Compound, Symmetry, Theory, Density of states within about 0.4 eV of the Fermi level [states/eV per atom]
4Hb-tantalum(IV) sulfide, P63/mmc, r2SCAN+D3(BJ), 0.505